- SrB2S4 in P2_1/c, boron antisite on the sulfur site (BS), reduced coordinates (0.47, 0.2, 0.06), position 4e: r2SCAN with HSE06 band edges (remark: further charges may be stable) unpaired-spin count for q = +3 0.00, unpaired-spin count for q = +2 1, unpaired-spin count for q = +1 0.00, unpaired-spin count for q = -1 0.00, unpaired-spin count for q = -2 1
- BeSiAsP in Cc, silicon monovacancy (VSi): r2SCAN with HSE06 band edges (remark: further charges may be stable) unpaired-spin count for q = +2 0.00, unpaired-spin count for q = +1 1, unpaired-spin count for q = 0 0.00, unpaired-spin count for q = -2 2
- Ag2MgSnS4 in I-4, tin monovacancy (VSn): r2SCAN with HSE06 band edges unpaired-spin count for q = +2 0.00, unpaired-spin count for q = 0 0.00, unpaired-spin count for q = -1 1, unpaired-spin count for q = -2 0.00
- 2H-WS2 in P63/mmc, Ru on W's site: r2SCAN+rVV10 with HSE06 band edges unpaired-spin count for q = +1 1, unpaired-spin count for q = 0 0.00, unpaired-spin count for q = -1 1
- SrAgP in P6_3/mmc, oxygen at the phosphorus position (OP): r2SCAN with HSE06 band edges unpaired-spin count for q = +1 0.00, unpaired-spin count for q = 0 1, unpaired-spin count for q = -1 0.00
- layered monoclinic GeS2, phosphorus at the sulfur position (PS), reduced coordinates (0.07, 0.17, 0.6), position 4e: r2SCAN+rVV10 with HSE06 band edges unpaired-spin count for q = +1 0.00, unpaired-spin count for q = 0 1, unpaired-spin count for q = -1 0.00
- K2NiF4-type Ca2SiO4 in I4/mmm, interstitial Si: r2SCAN with HSE06 band edges unpaired-spin count for q = +4 0.00, unpaired-spin count for q = 0 0.00, unpaired-spin count for q = -1 1, unpaired-spin count for q = -2 0.00
- MgGa4O7 in C2/c, oxygen interstitial (O_i): r2SCAN with HSE06 band edges unpaired-spin count for q = +2 0.00, unpaired-spin count for q = +1 1, unpaired-spin count for q = 0 0.00, unpaired-spin count for q = -1 1, unpaired-spin count for q = -2 0.00
- beta-PbO in Pbcm, lead monovacancy (VPb): r2SCAN+rVV10 with HSE06 band edges unpaired-spin count for q = +3 1, unpaired-spin count for q = +2 0.00, unpaired-spin count for q = -2 0.00
- Rb2TbScTe4 in P2/m, magnesium at the scandium position (MgSc): r2SCAN+rVV10 with HSE06 band edges (remark: further charges may be stable) unpaired-spin count for q = 0 1, unpaired-spin count for q = -1 0.00
- BaNb2O6 in Pbam, W on Nb's site: r2SCAN with HSE06 band edges (remark: further charges may be stable) unpaired-spin count for q = +1 0.00, unpaired-spin count for q = 0 1
- chalcopyrite MgSnAs2, antimony at the tin position (SbSn): r2SCAN+rVV10 with HSE06 band edges unpaired-spin count for q = +1 0.00, unpaired-spin count for q = 0 1
- trigonal HfMo2O8 in P-31c, carbon at the oxygen position (CO), atomic position 12i: 0.05, 0.36, 0.8: r2SCAN+rVV10 with HSE06 band edges unpaired-spin count for q = +4 0.00, unpaired-spin count for q = +3 1, unpaired-spin count for q = +2 0.00, unpaired-spin count for q = 0 0.00, unpaired-spin count for q = -2 0.00
- La2GaN3 in C2/c, nitrogen monovacancy (VN), reduced coordinates (0, 0.6, 0.25), position 4e: r2SCAN with HSE06 band edges (remark: further charges may be stable) unpaired-spin count for q = +3 0.00, unpaired-spin count for q = +1 0.00, unpaired-spin count for q = 0 1
- BaAg2MgV2O8 in P-3, nitrogen at the oxygen position (N_O), 6g site at (0.09, 0.33, 0.68): r2SCAN with HSE06 band edges unpaired-spin count for q = +3 0.00, unpaired-spin count for q = +2 1, unpaired-spin count for q = 0 1, unpaired-spin count for q = -1 0.00
- Zn7P10 in Fdd2, Ge on P's site, site 16b at 0.05 0.37 0.6: r2SCAN with HSE06 band edges unpaired-spin count for q = +1 0.00, unpaired-spin count for q = 0 1, unpaired-spin count for q = -1 0.00
- cubic perovskite SrSiO3, strontium interstitial (Sr_i): r2SCAN with HSE06 band edges (remark: further charges may be stable) unpaired-spin count for q = +2 0.00, unpaired-spin count for q = +1 1
- Ca5Si2N6 in C2/m, iron at the calcium position (FeCa), atomic position 4i: 0.09, 0, 0.71: r2SCAN with HSE06 band edges unpaired-spin count for q = +2 4, unpaired-spin count for q = +1 3, unpaired-spin count for q = 0 4, unpaired-spin count for q = -1 3, unpaired-spin count for q = -2 2
- LaMg3Bi3 in R-3, Ni on Mg's site: r2SCAN+rVV10 with HSE06 band edges unpaired-spin count for q = 0 2, unpaired-spin count for q = -1 1, unpaired-spin count for q = -2 0.00
- Mg2Cd3Se5 in I-4m2, N on Se's site, site 4f at 0 0.5 0.65: r2SCAN+rVV10 with HSE06 band edges (remark: further charges may be stable) unpaired-spin count for q = 0 1, unpaired-spin count for q = -1 0.00
- OsSbSe in P2_1/c, chlorine at the selenium position (ClSe): r2SCAN with HSE06 band edges unpaired-spin count for q = +1 0.00, unpaired-spin count for q = 0 1, unpaired-spin count for q = -1 0.00
- Ba2HfO4 in I4/mmm, lanthanum at the barium position (LaBa): r2SCAN with HSE06 band edges (remark: further charges may be stable) unpaired-spin count for q = +1 0.00, unpaired-spin count for q = 0 1
- wolframite-type GaTaO4, oxygen interstitial (O_i): r2SCAN with HSE06 band edges unpaired-spin count for q = +2 0.00, unpaired-spin count for q = +1 1, unpaired-spin count for q = 0 0.00, unpaired-spin count for q = -2 0.00
- BiTeI in P2_1/m, tin at the bismuth position (SnBi): r2SCAN+rVV10 with HSE06 band edges unpaired-spin count for q = +1 0.00, unpaired-spin count for q = 0 1, unpaired-spin count for q = -1 0.00